Computed values

[r2SCAN+rVV10] Ti6CN (P-31c), neutral Ti vacancy, 48-atom cell, from the pure elements (remark: doubtful: it includes the strain energy of another functional's geometry): formation energy = 4.01 eV